Li3PaO4 in No. 139; r²SCAN; computed least direct gap 3.47 eV; computed band gap with spin-orbit coupling 3.05 eV
KPtAgH6 in No. 149; HSE; computed least direct gap 3.87 eV; computed band gap with spin-orbit coupling 2.89 eV; computed least direct gap with spin-orbit coupling 3.84 eV